Q: What does r2SCAN give for LiLaSn2 (space group Cmcm, No. 63)?
A: The states at Fermi level with spin-orbit coupling is 0.26 per eV per atom.

Task: estimate the r2SCAN+U result for NiReF6 (space group R-3, No. 148).
Answer: sizes of spin moments (with spin-orbit coupling, Ni) 1.73 μB, sizes of spin moments (with spin-orbit coupling, Re) 1.44 μB and net spin moment (with spin-orbit coupling) 0.94 μB per formula unit